Crystal; Case; Theory; Remark; Result
Si(111), with one Cl on each top Si atom; etch step F(g) → F (on the site's own Si), with none of the surface's bonds parted (the first reaction of F• near the Si-Si back bond of (*Si)3SiCl), 1.15 nm² cell; r2SCAN+rVV10; its electronic state is in doubt; zero-point correction to the reaction energy (from the separated reactants to the product) 0.05 eV
H-covered AlN(0001) with a 2×2 N-adatom reconstruction; "reaction GeH4(g) + H* → GeH3* + H2(g) (exchange with a surface group; the molecule's H atom bonds to the surface group's H atom, and the rest of the molecule stays on the surface) at a surface N adatom, 1.00 nm² slab cell"; r2SCAN+rVV10; "other bonds change too; the product isn't quite the equation's"; zero-point correction to the reaction energy (from the separated reactants to the separated products) -0.18 eV
amorphous InGaZnO4; reaction In-O + H2 → In-H + H-O of one molecule with one In-O bond, at one 2.2 Å bond picked for a low transition state, with the attacked In bonded to 5 O, and the leaving O to 2 Zn and 2 In at angles of 103°, 104° and 105° to the bond; r2SCAN+rVV10; "a learned potential made the glass; other bonds change too; reducing the cations instead may be far more favourable; includes a lasting rearrangement of the glass"; zero-point correction to the reaction energy (from the free gas and the empty glass) 0.22 eV
a-ZrO2; reaction Zr-O + HBr → Zr-Br + H-O of one molecule with one Zr-O bond, at one Zr–O–Zr linkage of 146°, 2.01 Å breaking bond selected for a low-energy final state, target Zr bonded to 7 O, leaving O to 2 Zr; r2SCAN+rVV10; "a learned potential made the glass; other bonds change too; the molecule falls apart with no barrier; the attacked bond doesn't fully break"; zero-point correction to the reaction energy (from the free gas and the empty glass) 0.18 eV
bare GaN(10-10); "etch step (*N)2(*NH)GaF → the surface without it + GaF(g) (GaF leaving; once the site has reacted with 1 HF), 0.99 nm² cell"; r2SCAN+rVV10; -; zero-point correction to the reaction energy (to the separated products) -0.12 eV
amorphous Si2N2O surface with 1.7 NH2/nm², 3.4 OH/nm² and 3.4 NH/nm²; etch step (*N)(*O)2Si(NH2) + HF(g) → (*N)(*O)SiF(NH2) + *OH (HF breaking the Si-O back bond, with a neighbouring group of the surface as the proton's relay), 1.18 nm² slab cell, reaction at the Si with starting bonds of 1.63 and 1.64 Å to O and 1.71 and 1.72 Å to N, of which the 1.63 Å one is cleaved; r2SCAN+rVV10; "its edge-sharing tetrahedra may be unusually reactive; one patch of a glass that a learned potential made; one site of one small amorphous model; the surface is metastable, as it has a lower form"; zero-point correction to the reaction energy (from the separated reactants to the product) 0.11 eV